Simulation summary

LDA predicts that MgBr2 (R-3m) has an average volume per atom of 25.1 Å3/atom.
GGA-PBEsol predicts that an atomically thin sheet of BiAsTa2O4S4 (remark: doubtful) has an ionisation energy of 6.28 eV.
HSE06@PBE gives CaGa2P2 (P63/mmc) (+0.8% biaxial strain in the (0001) plane) a calculated VBM–CBM gap of 0.71 eV.
r2SCAN+rVV10 gives GaAlIn3Y3N8 (Cm, #8) (+2.4% [001] uniaxial strain) a calculated Eg (direct) of 1.666 eV.